DFT results

According to RPBE on r²SCAN geometries, a recoiling Si atom in Si2N2O (sinoite structure, axes c < b < a, bonded to 3 N and 1 O, 200-atom cell at 0 K, kicked about 3° off the line of one of its bonds, away from that neighbour, 68° from pointing at a bonded neighbour, 81° from the c axis, on a line that passes 1.6 Å from the N atom 0.7 Å ahead, one trajectory after a recoil of 42.8 eV) (remark: not checked against measurements) has a potential energy over the perfect crystal's (at the trajectory's highest frame) of 32.49 eV.
At the r²SCAN molecular dynamics level, a PKA on the Sb sublattice of antimony tritelluride (tetradymite structure, recoiling atom with 6 Te bonds, 140-atom supercell, 0 K, at the r2SCAN+rVV10 lattice, about 3° off the direction of one bond, heading into that neighbour, 3° from the nearest bond, 54° from the c axis, trajectory line 0.1 Å from the Te atom 3.0 Å ahead, single trajectory, PKA energy 14.3 eV) shows a potential energy over the perfect crystal's (at 862.8 fs) of 6.37 eV and a potential energy over the perfect crystal's (at 1290.3 fs) of 5.12 eV.
According to r²SCAN molecular dynamics, a PKA on the B sublattice of boron nitride [F-43m] (struck atom bonded to 4 N, 35.7 eV transferred, single event, 184 atoms per cell, 0 K, initial momentum ~3° off [100] and 53° off the direction to a bonded atom, B lying 3.6 Å downrange at a lateral offset of 0.2 Å) has a potential energy over the perfect crystal's (at 22.55 fs) of 22.67 eV, a potential energy over the perfect crystal's (at 34.87 fs) of 26.52 eV, a potential energy over the perfect crystal's (at 51.11 fs) of 24.60 eV, a potential energy over the perfect crystal's (at 77.44 fs) of 23.86 eV, a potential energy over the perfect crystal's (at 115.86 fs) of 23.62 eV and a potential energy over the perfect crystal's (at 172.32 fs) of 21.52 eV.
At the r²SCAN molecular dynamics level, a recoiling O atom in InGaZnO4 (layered, Ga/Zn-ordered structure, axes b < a < c, bonded to 2 Ga and 2 Zn, 182-atom cell at 0 K, kicked about 3° off [-100], 58° from pointing at a bonded neighbour, on a line that passes 0.5 Å from the Ga atom 3.9 Å ahead, one trajectory after a recoil of 24.8 eV) (remark: may be off, as a trajectory didn't conserve energy well) shows a potential energy over the perfect crystal's (at 314.54 fs) of 11.96 eV and a potential energy over the perfect crystal's (at 468.28 fs) of 10.36 eV.